DFT results

Compound; Space group; System; Functional; Remark; Surface energy γ [J m-2]; expt.
Al2Cu; #71; (001) slab, film 4.1 angstroms in thickness; PBE; doubtful: it includes the strain energy of another functional's geometry; 1.00; -
Ta3Mo3N4; #99; (110) slab, film 4.3 angstroms in thickness; SevenNet-l3i5 (machine-learned potential); -; 1.66; -
Ga2Al2GeO8; #12; (001) slab, film 15.2 angstroms in thickness; MS2; doubtful: it includes the strain energy of another functional's geometry; 1.52; -
MoGeSi; Cmcm; (001) surface, 7.0 Å film; PBE; -; 1.83; -
Ba2ZnMoO6; #225; (110) slab, film 5.8 angstroms in thickness; SevenNet-0 (machine-learned potential); -; 0.64; -
HfTiN2; #123; (110) slab, film 8.7 angstroms in thickness; PBE; -; 1.41; -
Al2NP; #156; (11-20) slab, film 6.9 angstroms in thickness; MACE-MPA-0 (machine-learned potential); -; 0.61; -
In3P2Sb; #156; (11-20) slab, film 8.6 angstroms in thickness; PET-OMAD-S (machine-learned potential); -; 0.50; -
hcp Hf; P63/mmc; (11-20) surface, 9.6 Å film; WC; doubtful: it includes the strain energy of another functional's geometry; 2.16; -
In4NAs3; #160; (11-20) slab, film 8.1 angstroms in thickness; LDA; -; 0.44; -
diyttrium trichloride; #12; (010) slab, film 5.8 angstroms in thickness; PET-MAD-S 1.6 (machine-learned potential); -; 0.66; -
brookite (titanium(IV) oxide); -; (010) slab, film 4.6 angstroms in thickness; PBE+U; doubtful: it includes the strain energy of another functional's geometry; 0.94; TiO2 (brookite, Pbca): mean surface energy 1 J/m² (calorimetry)
WTiO4; #65; (010) slab, film 13.9 angstroms in thickness; PET-MAD-S 1.6 (machine-learned potential); -; 0.93; -
Sc2TiSiO7; Cm; (010) surface, 4.4 Å film; PBE; -; 1.29; -
TaNbN; #156; (11-20) slab, film 4.6 angstroms in thickness; PBEsol; -; 2.90; -
Si3C2Ge; #119; (100) slab, film 6.5 angstroms in thickness; PET-MAD-S 1.6 (machine-learned potential); -; 1.54; -
Sc2InN3; #139; (110) slab, film 4.6 angstroms in thickness; PET-OMat-S (machine-learned potential); -; 0.91; -
scandium orthoaluminate; #161; (11-20) slab, film 5.1 angstroms in thickness; PBE; -; 1.36; -
chalcopyrite silver selenogallate; #122; (110) slab, film 4.2 angstroms in thickness; PBE; doubtful: it includes the strain energy of another functional's geometry; 0.19; -
B2 IrAl; -; (110) slab, film 10.6 angstroms in thickness; PET-MAD-S 1.6 (machine-learned potential); -; 2.21; -
Ru3Pt; Imm2; (100) surface, 6.8 Å film; MACE-MPA-0 (machine-learned potential); -; 2.76; -
TaNO; C2/m; (001) surface, 6.4 Å film; PBEsol; -; 1.27; -
LiPbOI; #12; (010) slab, film 10.1 angstroms in thickness; PBEsol; doubtful: it includes the strain energy of another functional's geometry; 0.23; -
fcc palladium; -; (111) slab, film 9.1 angstroms in thickness; PBE; -; 1.35; Pd (fcc, Fm-3m): mean surface energy 2.1 J/m²